Computed values

- ordered InSe0.75S0.25 (P2/m), freestanding sheet, thickness of 2 layers: vdW-DF2 CBM effective mass 0.17 m_0
- Cr2MnO8 (P-3), freestanding sheet, thickness 1 layer: HSE06 CBM effective mass 3.00 m_0
- Ge3Cl8 (P2_1/c): rVV10 (remark: doubtful) CBM effective mass 2.42 m_0
- SnZrSe4 (P2_1/m), freestanding sheet, thickness of 2 layers: r2SCAN+D3(BJ) CBM effective mass 0.66 m_0